Formula, Space group, Functional, B0 [GPa]
ordered Sn₀.₆₂₅Ge₀.₁₂₅Si₀.₂₅, Cm, GFN1-xTB (tight binding), 59
NaLi₃Ta₂Nb₂O₁₂, Cm, SevenNet-0+D3(BJ) (machine-learned potential), 67
Sn2SiGe3, P3m1, MACE-MPA-0 (machine-learned potential), 58
BaSrZn₂O₂S₂, Amm2, MACE-MPA-0 (machine-learned potential), 61
ordered Si₀.₂₅Ge₀.₇₅C, P4̄3m, DFT-PBEsol, 195
Zn6SeS2Te3, P31m, PET-MAD-S 1.6 (machine-learned potential), 56
K₄I₂BrCl, I4/mmm, PET-OMat-S (machine-learned potential), 14
ordered CdTe₀.₂₅Se₀.₇₅, P4̄3m, DFT-PBE, 43